DFT results

NH₂/NH-terminated amorphous Si₃N₄ (4.3 NH₂/nm², 4.3 NH/nm²), reaction [C2H2N3]* + Ru(EtCp)2 → EtCp* + [C2H2N3]Ru(EtCp) (Ru(EtCp)2 = bis(ethylcyclopentadienyl)ruthenium) at a full inhibitor layer of 1,2,4-triazole (bound by triazole + NH2* → C2H2N3* + NH3; 3.4 per nm²), less one molecule per cell,, supercell area of 1.16 nm² by optB88-vdW//r²SCAN+rVV10 (remark: not checked against measurements; from a constrained structure, not a true saddle; its edge-sharing tetrahedra may be unusually reactive; one patch of a glass that a learned potential made; the slab has a lower form) => ΔE_TS (vs. separated reactants) 4.06 eV, E_a from the adsorbed state 5.42 eV
amorphous HfO2 with 6.7 OH per nm², reaction O-[C3H9Si]* + HfCpCl3 → O-Hf(C5H5)Cl2* + [C3H9Si]Cl (HfCpCl3 = trichloro(cyclopentadienyl)hafnium) at a full inhibitor layer of (dimethylamino)trimethylsilane (bound by SiMe3(NMe2) + H* → SiC3H9* + C2H7N; 2.5 per nm²), 1.19 nm² cell by optB88-vdW//r²SCAN+rVV10 (remark: not checked against measurements; from a constrained structure, not a true saddle; one patch of a glass that a learned potential made; the products lie above the transition state) => ΔE_TS (vs. separated reactants) -0.13 eV
bare C54-TiSi₂(001) slab, reaction Ru(tmm)(CO)3 → Ru(tmm)(CO)2* + CO* (Ru(tmm)(CO)3 = tricarbonyl(trimethylenemethane)ruthenium) at a full inhibitor layer of butanethiol (bound by BuSH → C4H9S* + H*; 5.1 per nm²), less one molecule per cell,, supercell area of 1.57 nm² by r²SCAN+rVV10 (remark: not checked against measurements; from a constrained structure, not a true saddle; the slab has a lower form) => ΔE_TS (vs. separated reactants) 0.89 eV, E_a from the adsorbed state 1.37 eV, increase in TS energy caused by the inhibitor, relative to the uninhibited surface, each at its best site 3.28 eV
methyl-terminated amorphous SiO₂ with residual OH (2.8 Si-CH₃ and 1.4 OH per nm²), a model of SiOCH, reaction Ru(tmm)(CO)3 → Ru(tmm)(CO)2* + CO (Ru(tmm)(CO)3 = tricarbonyl(trimethylenemethane)ruthenium) at a full inhibitor layer of acetic acid (bound by AcOH + OH* → C2H3O2* + H2O; 0.7 per nm²), supercell area of 1.45 nm² by rev-vdW-DF2//r²SCAN+rVV10 (remark: not checked against measurements; an unconfirmed saddle; one patch of a glass that a learned potential made; the slab may have a lower form) => ΔE_TS (vs. separated reactants) 1.28 eV, E_a from the adsorbed state 1.74 eV, increase in TS energy caused by the inhibitor, relative to the uninhibited surface, each at its best site 0.08 eV
clean Cu(111), reaction HfCp(NMe2)3 → Hf(C5H5)(NMe2)2* + NMe2* (HfCp(NMe2)3 = (cyclopentadienyl)tris(dimethylamido)hafnium) at a full inhibitor layer of butanethiol (bound by BuSH → C4H9S* + ½ H2; 6.1 per nm²), supercell area of 1.48 nm² by optB88-vdW//r²SCAN+rVV10 (remark: not checked against measurements; a surface atom is drawn up, over an unknown barrier; from a constrained structure, not a true saddle; includes a rearrangement of the surface; the inhibitors move aside, over an unknown barrier) => ΔE_TS (vs. separated reactants) 1.70 eV, E_a from the adsorbed state 2.42 eV, increase in TS energy caused by the inhibitor, relative to the uninhibited surface, each at its best site 2.10 eV
a-Al₂O₃ with an OH site density of 7.2 sites/nm², reaction O-H* + AlMe2(OiPr) → O-AlMe2* + iPrOH (AlMe2(OiPr) = isopropoxodimethylaluminium) at a full inhibitor layer of acetylacetone (enol) (bound by Hacac + OH* → C5H7O2* + H2O; 3.6 per nm²), less one molecule per cell,, supercell area of 1.11 nm² by rev-vdW-DF2//r²SCAN+rVV10 (remark: not checked against measurements; from a constrained structure, not a true saddle; one patch of a glass that a learned potential made; the slab has a lower form) => ΔE_TS (vs. separated reactants) -0.60 eV, E_a from the adsorbed state 0.50 eV, increase in TS energy caused by the inhibitor, relative to the uninhibited surface, each at its best site 1.56 eV
clean Ru(0001), reaction Ru(dmbd)(CO)3 → Ru(dmbd)(CO)2* + CO* (Ru(dmbd)(CO)3 = tricarbonyl(2,3-dimethylbutadiene)ruthenium) at a full inhibitor layer of bis(dimethylamino)dimethylsilane (bound by SiMe2(NMe2)2 → SiC6H17N2* + ½ H2; 1.9 per nm²), less one molecule per cell,, supercell area of 1.57 nm² by r²SCAN+rVV10 (remark: not checked against measurements) => ΔE_TS (vs. separated reactants) -3.61 eV, E_a from the adsorbed state 0.21 eV, ΔE, separated reactants → adsorbed products -3.82 eV
clean W(110), reaction HfCp(NMe2)3 → Hf(C5H5)(NMe2)2* + NMe2* (HfCp(NMe2)3 = (cyclopentadienyl)tris(dimethylamido)hafnium) at a full inhibitor layer of hexanethiol (bound by HexSH → C6H13S* + ½ H2; 6.1 per nm²), supercell area of 1.48 nm² by rev-vdW-DF2//r²SCAN+rVV10 (remark: not checked against measurements; a structure isn't fully relaxed; a surface atom is drawn up, over an unknown barrier; from a constrained structure, not a true saddle) => ΔE_TS (vs. separated reactants) 10.17 eV, E_a from the adsorbed state 10.51 eV, increase in TS energy caused by the inhibitor, relative to the uninhibited surface, each at its best site 12.55 eV
clean TiN (100) facet, reaction [C5H7O2]* + Mo(PhEt)2 → [C5H7O2]Mo(PhEt)* + PhEt (Mo(PhEt)2 = bis(ethylbenzene)molybdenum) at a full inhibitor layer of acetylacetone (enol) (bound by Hacac → C5H7O2* + ½ H2; 3.4 per nm²), less one molecule per cell,, supercell area of 1.78 nm² by rev-vdW-DF2//r²SCAN+rVV10 (remark: not checked against measurements; from a constrained structure, not a true saddle) => ΔE_TS (vs. separated reactants) 2.55 eV